Simulation summary

(0001)-oriented alpha-Ga2O3 surface, 6.7 Å film; LDA; calculated band gap 3.15 eV; vs expt.: bulk Ga2O3 (α, corundum, R-3c): band gap 5.1 eV
La8O4SeS7 in Pm; HSE06@PBE; calculated band gap 3.03 eV
ScNbGa2Sb2 in No. 38; PBE; calculated band gap 0.00 eV
TiSn3S4TeSe3 in No. 160; PBEsol; calculated band gap 0.00 eV
SnPtSe4 in C2/m, sheet, 1 layer; SCAN; calculated band gap 1.10 eV
(11-20)-oriented Al3BAs4 surface in No. 160, 3.8 Å film; HSE06; calculated band gap 2.24 eV
Li2HfN2 in P-3m1, (10-11) surface, 7.5 Å film; PBE0@PBE; calculated band gap 2.77 eV
ZnSn3O4 in No. 107, nanosheet, 2 layers; B3LYP; calculated band gap 2.75 eV